CdHgZnSe3 (space group Cm) by DFT (r2SCAN) -> formation energy per atom -0.61 eV/atom
Ni<sub>4</sub>Pd (space group C2/m, #12), (0 0 1) surface, 10.6 Å film by DFT-PBEsol -> surface energy γ 2.77 J m⁻²
TlI<sub>3</sub> (space group Pnma, #62), (0 0 1) surface, 19.1 Å film by hybrid DFT (HSE06) -> IP 6.79 eV
InCuNi<sub>4</sub> (space group F-43m, #216), neutral In vacancy defect, 24-atom cell by PBEsol+DMFT (remark: not the ground state) -> largest lasting magnetic moment of any d shell in the paramagnetic regime 0.208 μ_B, maximum instantaneous local moment of a d shell 1.011 μ_B
anti-CdCl2-type Cs<sub>2</sub>O (space group R-3m, #166), (11-20) surface, 10.3 Å film by DFT (LDA) -> E<sub>vac</sub> − E<sub>CBM</sub> 1.84 eV; vs measured: Cs2O (R-3m): electron affinity 0.6 eV (n-type)
Sr6SiSn2 (space group P31m), neutral Sr vacancy (11-fold site), 27-atom cell by DFT (r2SCAN) (remark: doubtful: a label or description may not fit the structure that was computed) -> average outward displacement of the defect's nearest neighbors -0.331 Å
Sr3GaO (space group Pm-3m) by MACE-MPA-0 (machine-learned potential) -> volume per atom 27.1 Å³/atom
Pd<sub>6</sub>NbSc (space group P4/mmm, #123), Au-on-Pd substitution (next to 4 Nb and 8 Pd), 1 in 24 by hybrid DFT (HSE06) -> substitutional energy 1.06 eV
CdCN<sub>2</sub> (space group R-3m, #166), vanadium-on-Cd substitution, 12.5% V by vdW-DF-cx -> cell spin magnetic moment 3 μ_B, largest atomic spin magnetic moment 2.629 μ_B
W<sub>8</sub>V (space group I4/mmm, #139) by optB88-vdW (remark: doubtful: it includes the strain energy of another functional's geometry) -> formation energy per atom -0.04 eV/atom
Ba<sub>2</sub>CaNBi (space group P4/mmm, #123) by SevenNet-0 (machine-learned potential) -> volume per atom 32.1 Å³/atom
GaCu<sub>2</sub>Hf<sub>2</sub> (space group P4/mbm, #127), Ge-on-Ga substitution, 1 in 6 by DFT (r2SCAN) -> density of states N(E) averaged over approximately E<sub>F</sub> ± 0.4 eV 0.505 states/eV per atom
Pt<sub>4</sub>La<sub>3</sub>Ge<sub>2</sub> (space group C2/m, #12) by DFT-PBEsol -> density of states N(E) averaged over approximately E<sub>F</sub> ± 0.2 eV 0.668 states/eV per atom
MoHfSi<sub>4</sub> (space group P4/mmm, #123), (1 1 0) surface, 4.5 Å film by DFT-PBEsol -> work function φ 4.22 eV
LiNbO3-type ZnTiO3 (space group R3c), Cu substituting for Zn, 1 in 8 by SevenNet-0 (machine-learned potential) (remark: doubtful) -> substitutional energy 2.08 eV
Cu<sub>2</sub>AgCa<sub>2</sub> (space group C2/c, #15) by DFT-PBEsol -> Θ<sub>D</sub> (elastic) 241.7 K
NbTa<sub>3</sub>N<sub>4</sub> (space group Imm2, #44) by DFT-PBEsol -> volume per atom 10.7 Å³/atom
Hf2Sn2S7Se (space group Pm), neutral Se-on-Sn antisite (next to 6 S), 24-atom cell, from the pure elements by r2SCAN+D3(BJ) -> defect formation energy 2.38 eV
InTi<sub>2</sub>N (space group P6<sub>3</sub>/mmc, #194), Pt-on-Ti substitution, 1 in 16 by r2SCAN+rVV10 -> substitutional energy 2.55 eV
HfSc<sub>2</sub>MgN<sub>4</sub> (space group P2/m, #10), neutral Hf vacancy defect, 32-atom cell by hybrid DFT (HSE06) -> calculated largest E<sub>g</sub> near the Fermi energy 0.825 eV, calculated gap between the highest occupied and lowest unoccupied levels 0.000 eV
TaCuZn2 (space group P4mm), In substituting for Zn (next to 4 Ta and 8 Zn), 1 in 16 by DFT-PBEsol -> density of states N(E) averaged over approximately E<sub>F</sub> ± 0.4 eV 0.387 states/eV per atom
CdSrRaSb<sub>2</sub> (space group Cmc2<sub>1</sub>, #36), (1 1 0) surface, 9.4 Å film by DFT-PBEsol -> surface energy γ 0.71 J m⁻²
Sn<sub>4</sub>Mn<sub>4</sub>La<sub>3</sub> (space group Immm, #71) by hybrid DFT (HSE06) (remark: not the ground state) -> calculated electronic band gap 0.00 eV
Al<sub>2</sub>In<sub>2</sub>PSb<sub>3</sub> (space group Pm, #6), neutral Sb vacancy defect (site 1 of 3), 32-atom cell, from the pure elements by DFT (r2SCAN) (remark: doubtful) -> defect formation energy 1.59 eV